A chromium-for-aluminum substitution in corundum (aluminum(III) oxide) (charge 0, spin 3/2, about C3 symmetry, nucleus: Al with 6 O at 1.85 to 1.97 Å, 3.49 Å from the atom with the most spin, mean of 3 alike) was studied in HSE06 (remark: the isotropic part lacks core polarization), where its principal ²⁷Al hyperfine value (smallest in size) equals 0.98 MHz, its principal ²⁷Al hyperfine value (middle in size) equals 1.03 MHz and its principal ²⁷Al hyperfine value (largest in size) equals 2.66 MHz.
Within HSE06, a pair made of a hydrogen interstitial defect and a nitrogen interstitial in wurtzite aluminium nitride (charge -1, spin 1/2, about Cs symmetry, nucleus: Al with 4 N at 1.76 to 1.92 Å, 1.76 Å from the atom with the most spin) (remark: this charge is never the stable one; the isotropic part lacks core polarization) is found to have a principal ²⁷Al hyperfine value (smallest in size) of -20.7 MHz, a principal ²⁷Al hyperfine value (middle in size) of -28.9 MHz and a principal ²⁷Al hyperfine value (largest in size) of -29.7 MHz.